First-principles data

crystal	symmetry	method	remark	heat of formation [eV atom⁻¹]
MoRh	No. 166	PET-OMat-S (machine-learned potential)	-	0.0
NbS₅Ta	No. 10	DFT (LDA)	doubtful: it includes the strain energy of another functional's geometry	-0.7
GaInSe₂	No. 160	r²SCAN+rVV10	doubtful: it includes the strain energy of another functional's geometry	-0.6
AlInO₆Sc₂	No. 146	DFT-PBE	-	-2.9
Li₃O₆SbV₂	No. 12	PBE+U	-	-2.2
CrMnO₈V₂	No. 12	PBE+U	-	-2.3
ClPSnSr	No. 160	DFT-PBE	doubtful: it includes the strain energy of another functional's geometry	-1.2
MoMnB4	Pmmm	PET-OMat-S (machine-learned potential)	-	-0.3
GeS₂Sn	No. 11	SCAN	doubtful: it includes the strain energy of another functional's geometry	-0.4
Ge3Si2C3	P3m1	PET-OMat-S (machine-learned potential)	-	1.0
BiGa₂LaO₆	No. 123	SevenNet-l3i5 (machine-learned potential)	-	-2.0
BiCa₆Cl₆P	No. 123	DFT-PBE	-	-1.9